Simulation summary

* UPt(11-20) slab (space group R-3m), film thickness 5.7 Å: HSE06 density of states within about 0.2 eV of the Fermi energy 0.736 states/eV per atom, spin polarisation of the electronic states near the Fermi level 7.22 %, largest local spin magnetic moment μ_spin 1.913 μB
* Eu2SiS4 (space group P2_1/m), neutral Eu monovacancy (site 1 of 2), simulation box of 28 atoms: PBEsol computed largest gap near E_F 0.898 eV, computed energy gap between occupied and unoccupied states 0.000 eV